Computed values

Within HSE06 (partly with r²SCAN force constants) + T-matrix and Boltzmann transport, Mn on C's site in 4H-SiC in P63mc (4H polytype, quasi-cubic (k) C site, charge +1, 2 unpaired electrons, Mn relaxed off the site, like an interstitial beside a vacancy, no free-carrier scattering, 1e20 defects/cm³, 300 K, relaxation-time approximation) (remark: the same calculation in r2SCAN missed its lab check on dopants that give free carriers; the defect's scattering is probably a little low; leaves out scattering by the defect's spin or reorientation; from a small supercell, whose images affect the defect strongly) is found to have a phonon frequency (below which 50% of the heat is carried) of 2.4 THz and a phonon mean free path (below which 50% of the heat is carried) of 2300 nm.
Substitutional Se in diamond (carbon) (charge +1, 1 unpaired electron, no free-carrier scattering, 1e20 defects/cm³, 300 K, relaxation-time approximation) was studied in HSE06 (partly with r²SCAN force constants) + T-matrix and Boltzmann transport (remark: the same calculation in r2SCAN missed its lab check on dopants that give free carriers; leaves out scattering by the defect's spin or reorientation; from a small supercell, whose images affect the defect strongly), where its phonon frequency (below which 50% of the heat is carried) equals 10 THz and its phonon mean free path (below which 50% of the heat is carried) equals 100 nm.